Computed values

* L12 TaIr3 (Pm-3m): r2SCAN+SOC density of states within about 0.2 eV of the Fermi energy 0.329 states/eV per atom, mean Fermi speed 6.100 10⁵ m/s